DFT results

## elementary step Cu(CH$_{3}$C(O)CHC(CH$_{2}$)O)(ads) → Cu(ads) + CH$_{3}$C(O)CHC(CH$_{2}$)O(ads) on the Cu(111) surface
RPBE//rev-vdW-DF2 results
remark: this method puts whole depositions too far uphill
reaction energy relative to isolated adsorbed species, without coadsorbate interactions: 0.56 eV

## gas-phase reaction SiCl(CH3)3 + Si(OH)3(Si(OH)3) → Si(CH3)3(Si(OH)3) + SiCl(OH)3, second reactant: a molecular model of an oxygen vacancy, which is an Si-Si bond; surface modeled: silica
ωB97X-D3(BJ) results
Si-Si distance (new bond in the first product): 2.32 Å
Si-Si Mayer bond order (new bond in the first product): 0.89
q$_{Hirshfeld}$(Si) at the reaction site in the first product: 0.29 e
Si-Cl distance (new bond, second product): 2.06 Å
Mayer bond order (MBO) of the newly formed Si–Cl bond in the second product: 1.13
q(Si) (Hirshfeld, second product): 0.52 e

## gaseous Sn(O)H, name: hydridooxotin
ωB97M-V//ωB97X-D3(BJ) results
remark: not checked against measurements
first adiabatic ionization energy (cation relaxes to a rearranged structure): 4.66 eV
electron affinity (vertical): 2.15 eV
EA_ad: 2.28 eV
vertical detachment energy of the anion: 2.36 eV

## wurtzite GaN alloyed with B at 20.8% of the cation sites, zero pressure, one Ga$_{38}$B$_{10}$N$_{48}$ SQS
PBEsol results
remark: the same calculation in HSE06 missed its lab check
theoretical band-gap energy (counting any defect levels): 2.2 eV

## cleavage of the Si–H bond in the silicon cluster model SiH(SiH$_{3}$)$_{2}$–H by NH$_{3}$ in aqueous solution, 3 additional explicit water molecules, 1 M etchant, direct pathway without adduct formation
LC-ωPBE-D3(BJ)/SMD//B3LYP-D4 results
remark: this method missed its lab check; no saddle was found, so a constrained structure stands in for it
free energy of activation for step 1 (Si-H bond rupture with Si-N bond formation) relative to the separate reactants at 25 °C: 162.8 kJ mol⁻¹

## N_O in amorphous In-Ga oxide (In:Ga = 1:1), at an O site with original Ga–O bond lengths of 1.85, 1.88 and 2.04 Å
HSE06 results
remark: a learned potential made the glass; not checked against measurements, and a related check on crystals missed; a single hole may be bound too weakly; one site in one model
effective U of the defect: -0.61 eV

## V_O-2H complex in a-InGaZnO with In:Ga:Zn = 4:2:3, site-averaged
HSE06 (relaxed in HSE06) results
remark: a learned potential made the glass; not checked against measurements; in r2SCAN it would probably ionise first at some sites
lowest E$_{m}$ for one H jump from metal to metal, charge 0: 0.67 eV

## CF$_{2}$ adsorption on chlorinated monoclinic HfO$_{2}$(-111) bearing 2.3 μ1-Cl and 6.9 μ2-Cl per nm², coverage 0.76 per nm², reacted: split into CFCl (with Cl from the surface, on Hf) and F (on Hf), 1 C-F bond opened
ωB97M-V//r²SCAN+rVV10 results
remark: not checked against measurements; other products may be lower
reactive adsorption energy from the gas (negative if exothermic): -0.69 eV

## gas-phase reaction Ir(triaz)3 → Ir(triaz)2 + triaz, triaz: 1,3-diisopropyltriazenido
ωB97M(2)//PBE0-D3(BJ) results
remark: not checked against measurements
ΔH$_{diss}$(298 K) of the bond: 318.9 kJ mol⁻¹

## Ga$_{2}$O$_{3}$ (amorphous), Ga atom (bonded to 4 O; 3.36 Å from the defect) at an O vacancy holding one H (charge +1; as H on metal; the missing O was bonded to 4 Ga; nearest metals Ga at 1.8 Å, Ga at 2.1 Å, Ga at 2.2 Å, Ga at 2.3 Å and Ga at 3.4 Å)
LAK on r²SCAN geometries results
remark: such values missed their lab check; a learned potential made the glass
⁷¹Ga quadrupole coupling constant (C_Q): 23.6 MHz

## amorphous In-Ga-Zn oxide (In:Ga:Zn = 10:1:1), O atom (bonded to 3 In; 2.81 Å from the defect) at interstitial H (charge -1; as a hydroxyl; nearest metals In at 2.5 Å, In at 2.6 Å, In at 2.8 Å, In at 2.8 Å and Zn at 3.4 Å)
r2SCAN results
remark: not checked against measurements; a learned potential made the glass; it may ionize in a larger cell; metals trap two of the electrons, and in HSE06 such forms are almost never as stable as charge +1; without the cell's charged background, about 0.2 eV higher per unit of positive charge; with the core hole its sign may differ
initial-state O 1s core-level binding energy shift relative to the O average in the defect-free film: -0.54 eV
initial-state contribution to the O 1s binding energy shift, referenced to the same atom with no defect present: -0.06 eV

## diamond cubic silicon (Fd-3m), Al$_{\mathrm{Si}}$–Fe$_{\mathrm{i}}$ complex, charge +1, spin 2, about Cs symmetry, nucleus: Si with 3 Si at 2.35 to 2.40 Å, 1 Al at 2.51 Å and 1 Fe at 2.61 Å, 2.61 Å from the atom with the most spin, mean of 2 alike
PBEsol on HSE06 geometries results
Voronoi atomic spin population ρ: 0.082 electrons

## C$_{2}$H$_{6}$ on Si-terminated CoSi$_{2}$(111)
r²SCAN+rVV10//rev-vdW-DF2 results
remark: the same calculation in rev-vdW-DF2 missed its lab check
ΔE$_{ads}$ (negative for stable adsorption): -0.21 eV
formation energy relative to CH$_{4}$(g) and H$_{2}$(g): 0.60 eV

## In$_{2}$O$_{3}$ (amorphous), In atom (bonded to 5 O; to 6 O without the defect; 2.65 Å from the defect) at an O vacancy holding one H (charge +1; as H on metal; the missing O was bonded to 3 In; nearest metals In at 2.3 Å, In at 2.7 Å, In at 2.8 Å, In at 2.8 Å and In at 3.6 Å)
HSE06 on r²SCAN geometries results
remark: such values missed their lab check, which had only other elements; a learned potential made the glass
¹¹⁵In quadrupolar coupling constant C_Q: 319 MHz

## amorphous SiO2 with 4.1 OH per nm², reaction O-H* + MoO2Cl2 → O-MoO2Cl* + HCl at a full inhibitor layer of 1,2,4-triazole (bound by triazole + OH* → C2H2N3* + H2O; 3.4 per nm²), 1.45 nm² cell, gas at 10 Pa
transition-state theory on r²SCAN+rVV10 results
remark: not checked against measurements; one patch of a glass that a learned potential made; the slab has a lower form; with estimated vibrations
log10 of net reaction events per site per second at 250 °C, disregarding competing reactions: -14.9
log10 of net reaction events per site per second at 400 °C, disregarding competing reactions: -11.7
log10 of net reaction events per site per second at 550 °C, disregarding competing reactions: -9.5

## gaseous SiBr3
PBE0-D3(BJ) results
electric dipole moment: 0.37 D
energy of the highest-lying occupied molecular orbital: -6.87 eV
theoretical HOMO-LUMO energy gap: 3.21 eV
zero point energy: 9.7 kJ mol⁻¹
standard molar entropy at 298 K: 354 J/(mol K)
wavenumber of the strongest IR-active mode in the harmonic approximation: 467 cm⁻¹